Computed values

1. Ga3AlSb2As2 in P-4m2, #115: GGA-PBEsol bulk modulus 59 GPa
2. MgMnTe2 in P3m1, #156, constrained to the MgZnTe2 lattice: PBE0 largest spin moment on one atom 4.471 μB